Calculated properties

Task: estimate the DFT (r2SCAN) result for cubic Ga3Li (Pm-3m).
Answer: resistivity at 300 K 7 μΩ cm